DFT results

Compound	Space group	Method	Result	experiment
MgCdTe2	Cm, #8	DFT-HSE06	E_form -0.82 eV atom⁻¹	-
In3GaAlAs5	Imm2	DFT-r2SCAN	directional harmonic mean hole mass ⟨1/mh*⟩⁻¹ 0.099 m_e	-
BaMgPt2In	I-4m2, #119	DFT-HSE06	lowest optical phonon frequency at Γ (imaginary shown as negative) 81.11 cm⁻¹	-
cotunnite-type CaF2	-	B3PW91	calculated Eg 10.21 eV	CaF2 (Fm-3m): band gap 11.8 eV (indirect)